Simulation summary

* SrAuBi₂, film with its surfaces parallel to the (100) planes, about 7 Å thick (on the ordered crystal's own axes), with Eu for the outermost Sr: BEEF-vdW spin polarisation in the vicinity of the Fermi level 7.33 %, largest local magnetic moment (spin contribution) 6.619 μ_B
* Co₂Zr₃Si₄ (#12), Hf replacing Zr (8-fold site), 16.7% Hf: LDA density of electronic states g(E) within roughly 0.4 eV on either side of the Fermi level 0.618 states/eV per atom
* NiV2O6 (C2/c), (001) surface, 10.6 Å film: PBEsol valence band maximum below the vacuum level 7.22 eV
* Mg₃Y₄Ga (#123), Ag replacing Mg (next to 6 Mg and 8 Y), 1 in 12: optB88-vdW (remark: doubtful: it includes the strain energy of another functional's geometry) substitution energy -0.32 eV
* La₃AlGa₄SnO₁₄ (#143): HSE06 ΔH_mix relative to La₃Ga₅SnO₁₄ (P321) and La₃Al₅SnO₁₄ (P321) -1.382 meV atom⁻¹
* shortite Na₂Ca₂C₃O₉, Ge replacing C (site 1 of 2), 1 in 6: PBEsol substitution energy 1.75 eV
* CdI2-type SiS₂ (#164), Ru replacing Si, 1 in 9: DD-r2SCANH (remark: doubtful: the run may have ended in a false, metastable or unconverged electronic or spin state) computed largest E_g near the Fermi energy 0.953 eV, computed electronic gap between occupied and empty levels 0.000 eV
* ScNbO₄(110) surface (#12), 7.4 Å film: r2SCAN+rVV10 valence band maximum below the vacuum level 7.31 eV
* HfTiPdCu (#99): LDA (remark: doubtful: it includes the strain energy of another functional's geometry) E_form -0.38 eV per atom
* Pb₅S₄Te(001) surface (#71), 10.6 Å film: r²SCAN surface energy σ 0.48 J/m2
* Sc₄Pd₄SnPb (#83): r²SCAN volume per atom 19.2 Å³ per atom
* W₃RuIr₂(110) surface (#123), 7.8 Å film: HSE06 density of electronic states g(E) within roughly 0.2 eV on either side of the Fermi level 0.740 states/eV per atom
* GdBi₂O₄Cl (#123), under -3% of biaxial strain in the (001) plane: r²SCAN largest local magnetic moment (spin contribution) 6.874 μ_B
* Nb₆CP₂ (#12), Ti replacing Nb (14-fold site), 1 in 18: rMS-RPBEl (remark: doubtful: it includes the strain energy of another functional's geometry) substitution energy -0.43 eV
* Pt2CuAl (P4/mmm), Si substituting for Al, 12.5% Si: BEEF-vdW (remark: doubtful: the k-mesh, or the interpolation on it, may be too coarse) density of electronic states g(E) within roughly 0.4 eV on either side of the Fermi level 0.216 states/eV per atom
* ScPdGa, film with its surfaces parallel to the (001) planes, about 8 Å thick: optPBE-vdW vacuum work function 4.44 eV
* Sr2Cu4GeP3 (P-4m2), neutral Ge interstitial, 40-atom cell, from the pure elements: PET-OMat-S (machine-learned potential) formation energy E_f 2.89 eV
* Mo4AlS8 (I-4m2), (001) surface, 9.7 Å film: PBEsol density of electronic states g(E) within roughly 0.2 eV on either side of the Fermi level 0.419 states/eV per atom, spin polarisation in the vicinity of the Fermi level -0.60 %, largest local magnetic moment (spin contribution) 0.085 μ_B
* TiMn₂Ge (#225): PBEsol density of electronic states g(E) within roughly 0.4 eV on either side of the Fermi level 0.774 states/eV per atom, spin polarisation in the vicinity of the Fermi level -72.11 %, largest local magnetic moment (spin contribution) 1.157 μ_B
* VCoNi₃Si₇ (#38), Sb replacing Si (site 3 of 5), 1 in 14: r²SCAN substitution energy 1.89 eV
* InAl₂Sb₃(010) surface (#9), 6.7 Å film: HSE06 surface energy σ 0.56 J/m2
* Mg₂MnI₆, neutral Mn vacancy in a sheet, 36-atom cell, from the pure elements: optPBE-vdW (remark: doubtful: it includes the strain energy of another functional's geometry) formation energy E_f 2.40 eV
* Pd₂AsTe, film with its surfaces parallel to the (112̄0) planes, about 8 Å thick, with Se for the outermost Te: r²SCAN computed energy band gap 0.00 eV
* AlPTe2Se2 (P1): WC (remark: doubtful: it relaxed to a cell whose proportions differ from the given one's by over 8%) volume per atom 28.8 Å³ per atom